- AgMg<sub>2</sub>GaS<sub>4</sub> (I-42m), T = 600 K: r²SCAN phonon frequency below which 50% of the heat is carried for a grain size of 100 nm 77 1/cm, phonon frequency below which 90% of the heat is carried for a grain size of 100 nm 196 1/cm
- PdPtS<sub>2</sub> (Pmmm), electron carriers: r2SCAN + spin-orbit coupling (remark: The undoped crystal's own electrons and holes change the coefficient by 10 μV/K or more up to 10¹⁹ per cm³ at 300 K, up to 10²⁰ at 600 K and up to 10²⁰ at 900 K, and the second set's often at heavier doping and lower temperature too. Those values, of which some even have their sign reversed, hang on the gap, and on giving electrons and holes the same relaxation time. r2SCAN usually makes a gap too narrow. HSE06 gives these bands a gap of 0.96 eV) maximum power factor per unit relaxation time (PF/τ) for Seebeck magnitudes ≥ 100 μV/K at 300 K 6.6 ×10¹⁰ W/(m K² s)